When CsLiSnBr4Cl2 (C2) (-1% equibiaxial strain in (001)) is calculated with GGA-PBEsol, the energy relative to the unstrained structure is 0.484 meV atom⁻¹ and the mean in-plane stress σ∥ (positive = tensile) is -0.226 GPa.
We ran r²SCAN on CsAlSi (P-6m2) and found that its min. optical phonon freq. at Γ (imag. as negative) is 70.95 cm⁻¹.
We ran HSE on Ta4NiCo (I422) and found that its min. optical phonon freq. at Γ (imag. as negative) is -36.38 cm⁻¹.
When SnPtS2Se2 (P-6m2) is calculated with rVV10 (remark: without LO-TO splitting), the maximum zone-center phonon frequency (no LO-TO splitting) is 277 cm⁻¹.
We ran GGA-PBEsol on Ca2TiSnO6 (Fm-3m) and found that its calculated band gap is 3.2 eV.
When Rb4AuBr3 (Cmmm) is calculated with r2SCAN0, the calculated minimum vertical band gap is 4.891 eV.
We ran PET-OMAD-S (machine-learned potential) on Rh3In4 (Cmmm) and found that its min. optical phonon freq. at Γ (imag. as negative) is 74.68 cm⁻¹.
We ran r2SCAN+D3(BJ) on Zr3S5Se (Cm) (using the Sn3S5Se cell parameters) (remark: without LO-TO splitting) and found that its maximum zone-center phonon frequency (no LO-TO splitting) is 333 cm⁻¹.